Q: What does r2SCAN+rVV10 give for the (101) surface of orthorhombic CsPbBr3 in Pnma (ending in Br over Cs, from the bulk band edges)?
A: The E_vac − E_VBM is 6.24 eV.
Experiment gives CsPbBr3 (Pnma) an ionisation energy of 5.91 eV (film, UPS).

Task: estimate the r2SCAN+U result for the (110) facet of VMnLiF6 in #102 (F-terminated, with 2 F beneath).
Answer: out-of-plane displacement of outer fluorine atoms (positive away from the slab centre) -0.10 Å